Calculated properties

Crystal, Symmetry, Method, Remark, Highest phonon wavenumber at q = 0 (without LO–TO splitting) [cm⁻¹]
Sr2Ni2Ru2Si3Ge, C2, PET-OMat-S (machine-learned potential), without LO-TO splitting, 403